Compound, Space group, Case, Theory, Remark, Result
Bi2MgHfO6, R3, -, DFT-r2SCAN, -, no 2.291; nc 2.235
Ba2MnS3, No. 62, 300 K, r2SCAN+rVV10, -, 3rd-order/2nd-order force ratio in percent for thermal displacements with classical statistics 20; Γ_4ph as a percentage of Γ_total for heat-carrying phonons 5; off-diagonal contribution to lattice thermal conductivity in percent 5
Cu2HgSiTeS3, Cm, at 300 K, DFT-r2SCAN, -, 3rd-order/2nd-order force ratio in percent for thermal displacements with classical statistics 22; Γ_4ph as a percentage of Γ_total for heat-carrying phonons 33; off-diagonal contribution to lattice thermal conductivity in percent 12
Ba2Ag2SeSF2, P4mm, -, DFT-r2SCAN, -, rms vibrational amplitude of silver along a single axis at T = 0 K 0.052 Å; rms vibrational amplitude of barium along a single axis at T = 0 K 0.038 Å; rms vibrational amplitude of selenium along a single axis at T = 0 K 0.045 Å; rms vibrational amplitude of sulfur along a single axis at T = 0 K 0.057 Å; rms vibrational amplitude of fluorine along a single axis at T = 0 K 0.065 Å
Ca3BiAs, No. 59, conduction-band electrons, HSE06 + SOC, -, thermoelectric power at 600 K and a carrier density of 1e+18 cm⁻³ -624 μV K⁻¹; thermoelectric power at 600 K and a carrier density of 1e+19 cm⁻³ -429 μV K⁻¹; thermoelectric power at 600 K and a carrier density of 1e+20 cm⁻³ -247 μV K⁻¹; thermoelectric power at 600 K and a carrier density of 1e+21 cm⁻³ -92 μV K⁻¹
Ba2PtH6, No. 64, free holes, r2SCAN + SOC, -, thermoelectric power at room temperature and a carrier density of 1e+18 cm⁻³ 738 μV K⁻¹; thermoelectric power at room temperature and a carrier density of 1e+19 cm⁻³ 540 μV K⁻¹; thermoelectric power at room temperature and a carrier density of 1e+20 cm⁻³ 340 μV K⁻¹; thermoelectric power at room temperature and a carrier density of 1e+21 cm⁻³ 132 μV K⁻¹
β-K2CO3, -, free holes, r2SCAN + SOC, "The holes are so heavy that they may hop rather than move in bands, which the calculation assumes", thermoelectric power at 900 K and a carrier density of 1e+18 cm⁻³ 836 μV K⁻¹; thermoelectric power at 900 K and a carrier density of 1e+19 cm⁻³ 638 μV K⁻¹; thermoelectric power at 900 K and a carrier density of 1e+20 cm⁻³ 439 μV K⁻¹; thermoelectric power at 900 K and a carrier density of 1e+21 cm⁻³ 238 μV K⁻¹
Hg3SeS2, No. 36, -, r2SCAN + SOC, "The undoped crystal's own electrons and holes change the coefficient by 10 μV/K or more up to 10¹⁹ per cm³ at 300 K, up to 10²⁰ at 600 K and up to 10²⁰ at 900 K, and the second set's often at heavier doping and lower temperature too. Those values, of which some even have their sign reversed, hang on the gap, and on giving electrons and holes the same relaxation time. r2SCAN can close a real gap. HSE06 gives these bands a gap of 0.23 eV", a-axis electrical conductivity per relaxation time σ/τ of the undoped material at room temperature 0.91 ×10¹⁸ per Ω m s; a-axis electrical conductivity per relaxation time σ/τ of the undoped material at 600 K 2.1 ×10¹⁸ per Ω m s; a-axis electrical conductivity per relaxation time σ/τ of the undoped material at 900 K 3.6 ×10¹⁸ per Ω m s; undoped electrical conductivity over relaxation time along the b axis at room temperature 0.93 ×10¹⁸ per Ω m s; undoped electrical conductivity over relaxation time along the b axis at 600 K 2.1 ×10¹⁸ per Ω m s; undoped electrical conductivity over relaxation time along the b axis at 900 K 3.6 ×10¹⁸ per Ω m s
Cu2ZnGeTe3S, Cm, -, HSE06 + SOC, -, intrinsic carrier concentration at room temperature 1.7e+15 cm⁻³; intrinsic carrier concentration at 600 K 3e+17 cm⁻³; intrinsic carrier concentration at 900 K 2.5e+18 cm⁻³
Zn2InPN4, No. 31, -, DFT-r2SCAN, signs depend on the cell's orientation, piezoelectric strain constant d15 -4.7 pC/N; piezoelectric strain constant d24 -6.6 pC/N; piezoelectric strain constant d31 -2.4 pC/N; piezoelectric strain constant d32 -2.0 pC/N; piezoelectric strain constant d33 3.9 pC/N
AgZn2AlO4, I-42m, -, DFT-r2SCAN, -, static dielectric constant κ 8.9
hexagonal perovskite Ba5Ta4O15, -, -, DFT-r2SCAN, -, thermal-expansion term (dE_g/dT)_TE at room temperature 0.00 meV/K; lattice expansion contribution to the zero-point renormalization of the band gap 2 meV; thermal expansion (TE) correction to the static-lattice bandgap at room temperature 5 meV